First-principles data

When Be on Al's site next to Ge on Al's site in wurtzite AlN [P63mc] (charge -1, spin 1/2, about Cs symmetry, nucleus: Al with 4 N at 1.89 to 1.91 Å, 2.94 Å from the atom with the most spin, mean of 2 alike, the lower in isotropic coupling's size of 2 such) is calculated with HSE (remark: this charge is never the stable one), the e²qQ/h of ²⁷Al is -2.60 MHz, the nuclear quadrupole coupling asymmetry η is 0.62, the spin density integrated over the atom's Voronoi cell is 0.001 electrons, the Ns↑ − Ns↓ in the atom's PAW sphere is -0.001 electrons and the site-projected net spin of p character (PAW sphere) is -0.001 electrons. When substitutional Mo on the Al site (Mo_Al) in α-alumina [R-3c, No. 167] (charge 0, spin 3/2, about C3 symmetry, nucleus: Al with 6 O at 1.84 to 1.98 Å, 3.53 Å from the atom with the most spin, mean of 3 alike) is calculated with PBEsol on HSE06 geometries, the e²qQ/h of ²⁷Al is 2.12 MHz and the spin density integrated over the atom's Voronoi cell is 0.004 electrons.